DFT results

[GGA-PBE] monoclinic wolframite scandium niobate: highest zone-centre vibration of the computed cell = 788.9 cm⁻¹